First-principles data

Within r2SCAN+rVV10, a slab model of the orthorhombic Pbcn Hf0.5Zr0.5O2 (100) surface (free-standing, 8 cation layers) (pristine surface, alternating planes of hafnium and zirconium, indexed using lattice parameters 4.9, 5.7 and 5.2 Å) (remark: not checked against measurements; the k-mesh can miss a band edge) is found to have an ionisation energy (mean of both faces) of 7.59 eV, an electron affinity referenced to the mean vacuum level of the two surfaces of 3.02 eV and a theoretical band gap Eg (counting any surface states) of 4.58 eV. Within HSE06 on r2SCAN+rVV10 geometries, a free-standing (101) slab of polar orthorhombic (Pca21) HfO2 with 4 cation layers (polar c axis, 36 Å² surface cell with 3 H2O adsorbed per face and 1 H⁺ moved from the P+ face to the P− face) (remark: this method missed its lab check; sensitive to the arrangement of H; the k-mesh can miss a band edge) is found to have a depth of the bulk valence band maximum below the vacuum level of the positive polar face of 7.60 eV and an ionisation energy I from bulk Ev at the surface with negative bound charge of 6.34 eV. Within one-shot HSE06 on r2SCAN+rVV10 orbitals and geometries, a free-standing (110) slab of polar orthorhombic (Pca21) ZrO2 with 8 cation layers (polar axis ∥ c, 1 (3 O → 2 N)/37 Å² per face) (remark: this method missed its lab check; the k-mesh can miss a band edge) is found to have an ionisation potential from the bulk valence band maximum averaged over the two faces of 6.70 eV.